First-principles data

AlSiAsS [P3m1] by r²SCAN+rVV10 and r²SCAN → frequency of the most intense Raman mode 183 cm-1, percent area of the most intense Raman band 58, Raman scattering efficiency S of the strongest mode 2400 ×10⁻⁹ per cm per sr, total Raman efficiency S_tot 4100 ×10⁻⁹ per cm per sr, ⟨ε∞⟩ 7.09
ordered Ba0.8Ca0.2Te [R-3m, rhombohedral], T = 300 K by r²SCAN+rVV10 → phonon thermal conductivity 3.8 W/mK, κ_lat without phonon-isotope scattering 3.9 W/mK, lattice thermal conductivity at a grain size of 100 nm 2.8 W/mK, thermal diffusivity of the lattice 3.8 mm²/s, constant-volume volumetric heat capacity ρc_v 1.00 MJ/(m³ K), heat-capacity-weighted mean anharmonic linewidth relative to frequency (%) 1.2